Simulation summary

Within TASK, H interstitial near the amorphous Al2O3/amorphous SiO2 interface (4.3 Å into the amorphous SiO2 from interface 2, bonded to 1 O at charge +1, bonded to 1 Si at charge -1) (remark: one site in one model; its depth differs with its charge; the same calculation in HSE06 missed its lab check) is found to have a Fermi level above the amorphous Al2O3 VBM at which charge states +1 and -1 have equal formation energy of 3.30 eV.